Computed values

| Formula | Space group | Method | Volume [Å³/atom] |
|---|---|---|---|
| PbSeSn2Te2 | #5 | r2SCAN | 32.1 |
| Sb2TiZr | #166 | LDA | 21.9 |